At the MS-B86bl level, hexagonal RuSc₆SeTe in P-6, no. 174 shows a density of states within about 0.4 eV of the Fermi energy of 0.941 states/eV per atom and a ΔH_mix relative to Sc₆RuSe₂ (P-62m) and Sc₆RuTe₂ (P-62m) of 5.582 meV per atom.
According to PBEsol, trigonal BaCa₂MgO₈SiSn in P3, no. 143 has a volume per atom of 13.3 A^3/atom.
At the PBEsol level, cubic Cd₃Cu₁₆MgTa₄ in P-43m, no. 215 shows a volume per atom of 13.5 A^3/atom.
According to SOGGA, CsKNaI3 in C2/m (remark: doubtful: it includes the strain energy of another functional's geometry) has a ΔH_mix relative to CsK₂I₃ (P-3m1) and CsNa₂I₃ (P-3m1) of 10.19 meV per atom.
According to revTPSS, Li substituting for Mg (Li_Mg) (next to 10 Mg and 2 Sb) in hexagonal Mg₁₄SbSi in P-6m2, no. 187 (2.38% Li doping) has a density of states within about 0.4 eV of the Fermi energy of 0.380 states/eV per atom.
According to HSE06, a neutral missing Sb atom (v_Sb) in tetragonal As₂Ga₃Sb in P-4m2, no. 115 (supercell size: 24 atoms) has a calculated largest energy gap near the Fermi level of 0.260 eV and a calculated E_LUMO − E_HOMO of 0.000 eV.
According to r2SCAN, a neutral missing Ta atom (v_Ta) (site 1 of 2) in monoclinic NbSi₈Ta₂W in P2/m, no. 10 (supercell size: 24 atoms) has a density of states within about 0.4 eV of the Fermi energy of 0.305 states/eV per atom.
According to HSE06, Bi substituting for Se (Bi_Se) in tetragonal HgMgSe₄Zn₂ in I-42m, no. 121 (1 out of 16) (remark: doubtful: it includes the strain energy of another functional's geometry) has an energy of substitution of 2.92 eV.
At the r2SCAN level, PdAu3In3Sn3 in P3m1 shows an a-axis length of 4.457 Å and a unit-cell parameter c of 13.33 Å.
According to PBEsol, monoclinic CaLa₂O₆Ru in P2₁/c, no. 14 has a calculated largest energy gap near the Fermi level of 1.598 eV and a calculated E_LUMO − E_HOMO of 0.000 eV.
According to rVV10, a 2D sheet of trigonal PdPtSeTe₃ in P3m1, no. 156 (layer number N = 1) (remark: doubtful) has a workfunction of 5.36 eV.
According to HSE06, monoclinic Ba₅O₆Sr in C2/m, no. 12 has an average nearest-neighbor distance around O (CN = 6) of 2.736 Å.